[scalar-relativistic r2SCAN] an isolated pair of neutral Mg and Y atoms, lowest electronic state found: energy gap between the two lowest electronic configurations found at 2.6 Å = 0.39 eV, energy gap between the two lowest electronic configurations found at 2.8 Å = 0.12 eV, energy gap between the two lowest electronic configurations found at 3 Å = 0.04 eV
[scalar-relativistic r2SCAN] neutral S atom interacting with a neutral Os atom in vacuum, lowest electronic state identified: energy gap between the two lowest electronic configurations found at 1.5 Å = 0.47 eV, energy gap between the two lowest electronic configurations found at 1.6 Å = 0.12 eV, energy gap between the two lowest electronic configurations found at 1.8 Å = 0.04 eV, energy gap between the two lowest electronic configurations found at 2 Å = 0.15 eV